Calculated properties

formula	case	method	remark	Ru solute magnetic moment [Bohr magnetons]
substitutional Ru on the Al site at the Σ5(210)[001] symmetric tilt grain boundary of CsCl-type RuAl	GB solute coverage = 2.51 atoms nm⁻²	DFT-PBEsol	the functionals differ on the solute's moment	0.00